1. vacancy on the Ga site near the interface of Al₂O₃ and In₀.₅Ga₀.₅As (110), 5.0 Å into the In₀.₅Ga₀.₅As from interface 1, the upper (110) face of In₀.₅Ga₀.₅As against Al₂O₃, site bonded to 4 As: DFT-HSE06 (remark: one site in one model; a metastable level; includes a wider rearrangement of the stack; not converged with the cell's size; this method missed its lab check) ET,vert(-2→-3) − EV(In₀.₅Ga₀.₅As) 0.77 eV, E_rel (q: -2 → -3, after the vertical transition) 0.44 eV, ET,vert(-3→-2) − EV(In₀.₅Ga₀.₅As) 0.19 eV, E_rel (q: -3 → -2, after the vertical transition) 0.14 eV, ΔQ (-2/-3) 8.1 amu^½ Å
2. interstitial H near the interface of pseudomorphic In0.5Ga0.5As on InP(001), 3.4 Å into the InP from interface 1, bonded to 1 P at charge +1, bonded to 1 In at charge -1: DFT-HSE06 (remark: one site in one model; one charge is only metastable; its depth differs with its charge; this method missed its lab check; includes rebonding) ET,vert(0→+1) − EV(In₀.₅Ga₀.₅As) 0.43 eV, E_rel (q: 0 → +1, after the vertical transition) 0.70 eV, ΔQ (+1/0) 9.6 amu^½ Å